Calculated properties

At the B3LYP level, BAl6P6As (space group R3m, no. 160) shows a calculated E_gap of 1.88 eV.
According to PET-OMat-S (machine-learned potential), ordered Pb2ZnSe0.5Te2.5 (space group P3m1, no. 156) has a formation enthalpy of -0.34 eV per atom.
At the HSE03 level, TiNH (space group F-43m, no. 216) (shear strain of +1.5% between the [001] and [110] directions) shows a calculated minimum direct band gap of 1.220 eV, an energy difference ΔE with respect to the unstrained lattice of 0.243 meV/atom and a shear stress component of 0.553 GPa.
At the r2SCAN+D3(BJ) level, 4H-tin(IV) sulfide (at 2 gigapascals) shows a relative volume change of -5.484 %.
According to LDA, Hf2RuRh (space group Fm-3m, no. 225) has an atomic volume of 16.3 Å^3/atom.
According to PBEsol, MgZrO3 (magnesium zirconate) (space group R3c, no. 161) has a single-crystal elastic constant C33 of 232.4 GPa, a single-crystal elastic constant C44 of 86.98 GPa, a polycrystalline Poisson's ratio ν (Hill average) of 0.275, a speed of sound (longitudinal, polycrystalline) of 7.536 km/s, an isotropic aggregate V_S of 4.201 km/s and an elastic-constant Debye temperature T_D of 618.3 K.
At the LDA level, K2PtTe2 (space group Cmc21) (remark: doubtful) shows a direction-averaged hole mass m_h (harmonic mean) of 1.661 m_e.
At the PET-MAD-S 1.6 (machine-learned potential) level, GaN (gallium(III) nitride) (ε_[1-100] = -2.4%, uniaxial) shows an energy difference ΔE with respect to the unstrained lattice of 6.122 meV/atom and a σ (uniaxial, tension positive) of -7.093 GPa.
According to r2SCAN, InAl5AsSb5 (space group P3m1, no. 156) (+1.5% isotropic strain within the (11-20) plane) has a lowest optical phonon frequency at Γ (imaginary shown as negative) of 32.46 1/cm.
At the MS-PBEl level, CoNiAgIr (space group Pmm2, no. 25) (ε_[010] = +1%, uniaxial) shows a magnetic moment of 0.84 μ_B/atom.
At the N12 level, ordered Sn0.25Ge0.375Si0.375 (space group Pm, no. 6) shows an atomic volume of 23.9 Å^3/atom.
At the r2SCAN level, GaAlNP (space group Cc, no. 9) shows an a-axis length of 7.015 angstrom, a b lattice parameter of 7.012 angstrom, a cell parameter along the c axis of 5.965 angstrom, a density ρ of 3.930 g/cm3, a ⟨d_NN⟩ of 2.043 angstrom and a lattice parameter β (conventional cell) of 125.3 degrees.